Computed values

formula & space group & theory & direct absorption at 589 nm [per μm] & efficiency of an ideal solar cell 0.5 μm thick by direct absorption [%] \\
\hline
NbV$_{2}$Al & Fm-3m, No. 225 & r2SCAN shifted to the HSE06 gap & 69 & 31.4 \\